gaseous ZnEtF, name: ethylfluorozinc by r²SCAN-D4//ωB97X-D3(BJ) (remark: not checked against measurements; the ion is at best metastable) -> vertical detachment energy of the anion 1.01 eV
substitutional Rh on the Ru site in amorphous Ru₃₇Ta₃₇N₂₆, average over sites by r²SCAN (remark: not checked against measurements; a learned potential made the glass; only 1 site gave a value; sites were chosen for an easy hop of the host's atom) -> vacancy binding energy, E_b, with a neighbouring Ru vacancy (positive if attractive) 0.06 eV, vacancy-hop activation energy relative to Ru self-diffusion (migration barrier difference minus binding energy) -0.43 eV